trigonal HfZrS₂Se₂ (P3m1, trigonal), As_{S} (next to 3 Hf), biaxial ε∥ = +2.4% on (0001), doping level 1/8
functional: PBE+D3(BJ)
unit-cell parameter a: 3.759 Å
lattice parameter c: 11.58 Å
average nearest-neighbor distance at the 3-coordinate dopant site: 2.658 Å
relative change in volume per atom: -0.948 %